We ran r2SCAN+rVV10 on CsRbSnTeS2 (C2/m, no. 12) (at 300 K) and found that its median phonon mean free path for heat conduction is 6.4 nm, its median velocity of the phonons responsible for heat conduction is 1.6 km/s and its thermal-conductivity-weighted median phonon lifetime is 3.8 ps.
When Sr3Fe2O5 (Immm) (at 300 K) is calculated with r2SCAN+U, the median phonon mean free path for heat conduction is 21 nm, the median velocity of the phonons responsible for heat conduction is 3.3 km/s and the thermal-conductivity-weighted median phonon lifetime is 5.7 ps.
When BaNi2(AsO4)2 (R-3) (at 300 K) is calculated with r2SCAN+U, the median phonon mean free path for heat conduction is 17 nm, the median velocity of the phonons responsible for heat conduction is 2.6 km/s and the thermal-conductivity-weighted median phonon lifetime is 6.3 ps.
When InMoO4 (P21/c, no. 14) (at 300 K) is calculated with r2SCAN+U, the median phonon mean free path for heat conduction is 32 nm, the median velocity of the phonons responsible for heat conduction is 2.8 km/s and the thermal-conductivity-weighted median phonon lifetime is 9.3 ps.